DFT results

Within HSE06, Co3Cu intermetallic (Pmmn) (remark: doubtful: the cell isn't fully relaxed) is found to have a D(E) averaged from about 0.4 eV below to about 0.4 eV above EF of 0.390 states/eV per atom, a spin polarisation near the Fermi level of -35.97 % and a highest spin magnetic moment among all atomic sites of 2.121 Bohr magnetons.
Within GGA-PBEsol, Sr3AuSn3 (P-1) is found to have a D(E) averaged from about 0.4 eV below to about 0.4 eV above EF of 0.338 states/eV per atom.
Within r²SCAN, the calcium copper selenide CaCu3Se3 (R-3) is found to have a D(E) averaged from about 0.4 eV below to about 0.4 eV above EF of 0.623 states/eV per atom.
Within r²SCAN, the Zn(Cu) defect in Co4NiCu intermetallic (P-6) (1 out of 6) is found to have a D(E) averaged from about 0.4 eV below to about 0.4 eV above EF of 0.815 states/eV per atom, a spin polarisation near the Fermi level of -65.67 % and a highest spin magnetic moment among all atomic sites of 1.906 Bohr magnetons.
V substituting for Ti (next to 6 Al and 8 Ti) in Ti3Al2 (R-3m) (1 in 21) was studied in r²SCAN (remark: doubtful), where its D(E) averaged from about 0.4 eV below to about 0.4 eV above EF equals 0.631 states/eV per atom, its spin polarisation near the Fermi level equals -11.70 %, its net spin magnetisation per cell equals 9.238 Bohr magnetons and its highest spin magnetic moment among all atomic sites equals 2.093 Bohr magnetons.
Within r²SCAN+SOC, the V(Ga) (q = 0) defect in BaSrPd2Ga2 intermetallic (P-3m1) (24-atom supercell) is found to have a D(E) averaged from about 0.4 eV below to about 0.4 eV above EF of 0.637 states/eV per atom.
The La(Y) defect (next to 8 Mg and 6 Y) in SrMg5Y4 intermetallic (P4/mmm) (1 out of 16) was studied in HSE06, where its D(E) averaged from about 0.4 eV below to about 0.4 eV above EF equals 0.799 states/eV per atom.
Within vdW-DF3-opt1, the scandium platinum arsenide ScPt5As (P4/mmm) (remark: doubtful: the average over energy may be far from the value at the Fermi level itself, and can even change the other way) is found to have a D(E) averaged from about 0.4 eV below to about 0.4 eV above EF of 0.257 states/eV per atom.